Simulation summary

crystal; space group; theory; energy of formation [eV per atom]
orthorhombic HfRe2B; Pnma; DFT (r2SCAN); -0.5
tetragonal InNbO3; I-42d; DFT (r2SCAN); -2.3
triclinic CuSb2As2I; P-1; DFT (r2SCAN); -0.1
monoclinic AuIrF8; C2; DFT (PBE); -1.3
hexagonal KLiFe2O4; P-62c; DFT (r2SCAN); -1.8
cubic LuCo4Ge7; P-43m; DFT (r2SCAN); -0.1
hexagonal Lu3Ru9Si2B4; P6/mmm; DFT (r2SCAN); -0.6
tetragonal Sr3CrIr2O9; P4/mmm; DFT (r2SCAN); -2.1